DFT results

Ag$_2$SiTe$_4$Zn [I$\bar{4}$], temperature: 600, bands: hse06, carriers: electrons, doping: 19 by AMSET without the carriers' screening of phonons (r2SCAN's bands fitted to HSE06's, with spin-orbit coupling) → share of polar phonons in the pure crystal's scattering of electrons at 600 K 84 %, rate at which polar phonons scatter electrons in the pure crystal at 600 K 40.2 per ps, conductivity with 10¹⁹ electrons per cm³ at 600 K by AMSET 137 S/cm, Seebeck coefficient with 10¹⁹ electrons per cm³ at 600 K by AMSET -253 μV/K
Ag2MgSiTe4 [I-4], temperature: 600, bands: hse06, carriers: electrons, doping: 19 by AMSET without the carriers' screening of phonons (r2SCAN's bands fitted to HSE06's, with spin-orbit coupling) → share of polar phonons in the pure crystal's scattering of electrons at 600 K 86 %, rate at which polar phonons scatter electrons in the pure crystal at 600 K 61.5 per ps, conductivity with 10¹⁹ electrons per cm³ at 600 K by AMSET 74 S/cm, Seebeck coefficient with 10¹⁹ electrons per cm³ at 600 K by AMSET -315 μV/K
Ag$_3$AuCu$_8$O$_6$ [P$\bar{1}$] by AMSET without the carriers' screening of phonons (r2SCAN's bands fitted to HSE06's, with spin-orbit coupling) → share of polar phonons in the pure crystal's scattering of electrons at 600 K 86 %, ratio of the best axis's peak power factor with electrons at 600 K by AMSET to the worst axis's at that doping 1.6, peak power factor with electrons at 600 K by AMSET along the best axis 11.6 μW/(cm K²), conductivity with 10¹⁹ electrons per cm³ at 600 K by AMSET 16 S/cm, mobility with 10¹⁹ electrons per cm³ at 600 K by AMSET 10 cm²/(V s)
Ag$_2$SiTe$_3$ [Cc], temperature: 600, bands: hse06, carriers: electrons, doping: 19 by AMSET without the carriers' screening of phonons (r2SCAN's bands fitted to HSE06's, with spin-orbit coupling) → share of polar phonons in the pure crystal's scattering of electrons at 600 K 86 %, rate at which polar phonons scatter electrons in the pure crystal at 600 K 31.6 per ps, conductivity with 10¹⁹ electrons per cm³ at 600 K by AMSET 214 S/cm, Seebeck coefficient with 10¹⁹ electrons per cm³ at 600 K by AMSET -156 μV/K
RhGeTe [Pbca] by AMSET without the carriers' screening of phonons (r2SCAN's bands fitted to HSE06's, with spin-orbit coupling) → share of polar phonons in the pure crystal's scattering of electrons at 600 K 96 %, ratio of the best axis's peak power factor with electrons at 600 K by AMSET to the worst axis's at that doping 4.5, peak power factor with electrons at 600 K by AMSET along the best axis 31.5 μW/(cm K²), conductivity with 10¹⁹ electrons per cm³ at 600 K by AMSET 123 S/cm, mobility with 10¹⁹ electrons per cm³ at 600 K by AMSET 77 cm²/(V s)
Al$_2$GeSb$_4$Zn [I$\bar{4}$2m], temperature: 600, bands: hse06, carriers: electrons, doping: 19 by AMSET without the carriers' screening of phonons (r2SCAN's bands fitted to HSE06's, with spin-orbit coupling) → share of polar phonons in the pure crystal's scattering of electrons at 600 K 82 %, rate at which polar phonons scatter electrons in the pure crystal at 600 K 8.8 per ps, Seebeck coefficient with 10¹⁹ electrons per cm³ at 600 K by AMSET -263 μV/K
O1-NiO2 [P-3m1] by AMSET without the carriers' screening of phonons (r2SCAN's bands fitted to HSE06's, with spin-orbit coupling) → share of polar phonons in the pure crystal's scattering of electrons at 600 K 85 %, ratio of the best axis's peak power factor with electrons at 600 K by AMSET to the worst axis's at that doping 1.7, peak power factor with electrons at 600 K by AMSET along the best axis 53.7 μW/(cm K²), conductivity with 10¹⁹ electrons per cm³ at 600 K by AMSET 46 S/cm, mobility with 10¹⁹ electrons per cm³ at 600 K by AMSET 29 cm²/(V s)
BiS$_2$ [C2/m] by AMSET without the carriers' screening of phonons (r2SCAN's bands fitted to HSE06's, with spin-orbit coupling) → share of polar phonons in the pure crystal's scattering of electrons at 600 K 95 %, ratio of the best axis's peak power factor with electrons at 600 K by AMSET to the worst axis's at that doping 6.3, peak power factor with electrons at 600 K by AMSET along the best axis 12.9 μW/(cm K²), conductivity with 10¹⁹ electrons per cm³ at 600 K by AMSET 26 S/cm, mobility with 10¹⁹ electrons per cm³ at 600 K by AMSET 16 cm²/(V s)
Cu$_2$SiTe$_3$ [Cc], temperature: 600, bands: hse06, carriers: electrons, doping: 19 by AMSET without the carriers' screening of phonons (r2SCAN's bands fitted to HSE06's, with spin-orbit coupling) → share of polar phonons in the pure crystal's scattering of electrons at 600 K 58 %, rate at which polar phonons scatter electrons in the pure crystal at 600 K 18.2 per ps, Seebeck coefficient with 10¹⁹ electrons per cm³ at 600 K by AMSET -334 μV/K
BaSe$_2$ [C2/c], temperature: 600, bands: hse06, carriers: electrons, doping: 19 by AMSET without the carriers' screening of phonons (r2SCAN's bands fitted to HSE06's, with spin-orbit coupling) → share of polar phonons in the pure crystal's scattering of electrons at 600 K 85 %, rate at which polar phonons scatter electrons in the pure crystal at 600 K 229.1 per ps, conductivity with 10¹⁹ electrons per cm³ at 600 K by AMSET 33 S/cm, Seebeck coefficient with 10¹⁹ electrons per cm³ at 600 K by AMSET -474 μV/K
Sb$_2$Te$_3$ [Pnma], temperature: 600, bands: hse06, carriers: electrons, doping: 19 by AMSET without the carriers' screening of phonons (r2SCAN's bands fitted to HSE06's, with spin-orbit coupling) → share of polar phonons in the pure crystal's scattering of electrons at 600 K 91 %, rate at which polar phonons scatter electrons in the pure crystal at 600 K 63.9 per ps, conductivity with 10¹⁹ electrons per cm³ at 600 K by AMSET 146 S/cm, Seebeck coefficient with 10¹⁹ electrons per cm³ at 600 K by AMSET -284 μV/K
CuGa$_3$P$_2$Se$_2$ [P$\bar{4}$m2] by AMSET without the carriers' screening of phonons (r2SCAN's bands fitted to HSE06's, with spin-orbit coupling) → share of polar phonons in the pure crystal's scattering of electrons at 600 K 92 %, ratio of the best axis's peak power factor with electrons at 600 K by AMSET to the worst axis's at that doping 1.7, peak power factor with electrons at 600 K by AMSET along the best axis 23.9 μW/(cm K²), conductivity with 10¹⁹ electrons per cm³ at 600 K by AMSET 282 S/cm, mobility with 10¹⁹ electrons per cm³ at 600 K by AMSET 176 cm²/(V s)
BaPdS$_2$ [Cmcm] by AMSET without the carriers' screening of phonons (r2SCAN's bands fitted to HSE06's, with spin-orbit coupling) → share of polar phonons in the pure crystal's scattering of electrons at 600 K 98 %, ratio of the best axis's peak power factor with electrons at 600 K by AMSET to the worst axis's at that doping 15.1, peak power factor with electrons at 600 K by AMSET along the best axis 13.2 μW/(cm K²), conductivity with 10¹⁹ electrons per cm³ at 600 K by AMSET 13 S/cm, mobility with 10¹⁹ electrons per cm³ at 600 K by AMSET 8 cm²/(V s)
In2Al2SnTe4 [C2], temperature: 600, bands: hse06, carriers: electrons, doping: 19 by AMSET without the carriers' screening of phonons (r2SCAN's bands fitted to HSE06's, with spin-orbit coupling) → share of polar phonons in the pure crystal's scattering of electrons at 600 K 81 %, rate at which polar phonons scatter electrons in the pure crystal at 600 K 73.9 per ps, conductivity with 10¹⁹ electrons per cm³ at 600 K by AMSET 62 S/cm, Seebeck coefficient with 10¹⁹ electrons per cm³ at 600 K by AMSET -424 μV/K
ordered K$_{0.5}$Na$_{0.5}$In$_{0.25}$Al$_{0.75}$BiSb$_3$ [Pm], temperature: 600, bands: hse06, carriers: electrons, doping: 19 by AMSET without the carriers' screening of phonons (r2SCAN's bands fitted to HSE06's, with spin-orbit coupling) → share of polar phonons in the pure crystal's scattering of electrons at 600 K 79 %, rate at which polar phonons scatter electrons in the pure crystal at 600 K 53.4 per ps, conductivity with 10¹⁹ electrons per cm³ at 600 K by AMSET 90 S/cm, Seebeck coefficient with 10¹⁹ electrons per cm³ at 600 K by AMSET -367 μV/K
Bi$_4$Pb$_7$Te$_{13}$ [P$\bar{1}$], temperature: 600, bands: hse06, carriers: electrons, doping: 19 by AMSET without the carriers' screening of phonons (r2SCAN's bands fitted to HSE06's, with spin-orbit coupling) → share of polar phonons in the pure crystal's scattering of electrons at 600 K 89 %, rate at which polar phonons scatter electrons in the pure crystal at 600 K 72.5 per ps, Seebeck coefficient with 10¹⁹ electrons per cm³ at 600 K by AMSET -182 μV/K
ordered Cs$_{0.5}$Na$_{0.5}$SnSb [R3m] by AMSET without the carriers' screening of phonons (r2SCAN's bands fitted to HSE06's, with spin-orbit coupling) → share of polar phonons in the pure crystal's scattering of electrons at 600 K 90 %, ratio of the best axis's peak power factor with electrons at 600 K by AMSET to the worst axis's at that doping 1.9, peak power factor with electrons at 600 K by AMSET along the best axis 46.0 μW/(cm K²), conductivity with 10¹⁹ electrons per cm³ at 600 K by AMSET 122 S/cm, mobility with 10¹⁹ electrons per cm³ at 600 K by AMSET 76 cm²/(V s)
kesterite Ag$_2$GeS$_4$Zn [I$\bar{4}$] by AMSET without the carriers' screening of phonons (r2SCAN's bands fitted to HSE06's, with spin-orbit coupling) → share of polar phonons in the pure crystal's scattering of electrons at 600 K 92 %, ratio of the best axis's peak power factor with electrons at 600 K by AMSET to the worst axis's at that doping 1.0, peak power factor with electrons at 600 K by AMSET along the best axis 4.4 μW/(cm K²), conductivity with 10¹⁹ electrons per cm³ at 600 K by AMSET 109 S/cm, mobility with 10¹⁹ electrons per cm³ at 600 K by AMSET 68 cm²/(V s)
Ag$_3$Cu$_3$Ta$_2$Te$_8$ [R3m], temperature: 600, bands: hse06, carriers: electrons, doping: 19 by AMSET without the carriers' screening of phonons (r2SCAN's bands fitted to HSE06's, with spin-orbit coupling) → share of polar phonons in the pure crystal's scattering of electrons at 600 K 71 %, rate at which polar phonons scatter electrons in the pure crystal at 600 K 48.6 per ps, Seebeck coefficient with 10¹⁹ electrons per cm³ at 600 K by AMSET -478 μV/K
AgCuSiTe$_3$ [Cc], temperature: 600, bands: hse06, carriers: electrons, doping: 19 by AMSET without the carriers' screening of phonons (r2SCAN's bands fitted to HSE06's, with spin-orbit coupling) → share of polar phonons in the pure crystal's scattering of electrons at 600 K 66 %, rate at which polar phonons scatter electrons in the pure crystal at 600 K 40.1 per ps, Seebeck coefficient with 10¹⁹ electrons per cm³ at 600 K by AMSET -388 μV/K
BiGa$_2$KNaSb$_7$ [Pmn2$_1$], temperature: 600, bands: hse06, carriers: electrons, doping: 19 by AMSET without the carriers' screening of phonons (r2SCAN's bands fitted to HSE06's, with spin-orbit coupling) → share of polar phonons in the pure crystal's scattering of electrons at 600 K 81 %, rate at which polar phonons scatter electrons in the pure crystal at 600 K 39.6 per ps, conductivity with 10¹⁹ electrons per cm³ at 600 K by AMSET 184 S/cm, Seebeck coefficient with 10¹⁹ electrons per cm³ at 600 K by AMSET -295 μV/K
BiRhSe [P2$_1$3], temperature: 600, carriers: electrons, doping: 19 by r²SCAN → share of polar phonons in the pure crystal's scattering of electrons at 600 K 85 %, rate at which polar phonons scatter electrons in the pure crystal at 600 K 27.5 per ps, conductivity with 10¹⁹ electrons per cm³ at 600 K by AMSET 162 S/cm, electrons' deformation potential 3.2 eV, electronic permittivity, as AMSET was given it 26.8